Computed values

PBE0-D3(BJ)//ωB97X-D3(BJ) run on gas-phase ligand exchange between GeCl4 and Ga(CH3)3 to form GeCl3CH3 and Ga(CH3)2Cl (remark: not checked against measurements) finished: enthalpy of reaction at 298 K = -102.0 kJ/mol
ωB97M-V/SMD//B3LYP-D4 run on first transition state in the aqueous cleavage of the Si-O bond of Si(OH)3-OH by H3PO4, no further explicit waters, etchant at 1 mol/L, associative path; at this point: Si-O forms and H transfer finished: Wiberg bond index of the Si–O bond to the leaving group = 0.65, IAO atomic charge at the Si centre = 1.91 e, IAO-derived partial atomic charge on the O being displaced = -0.95 e, Wiberg bond index of the forming Si–O bond = 0.39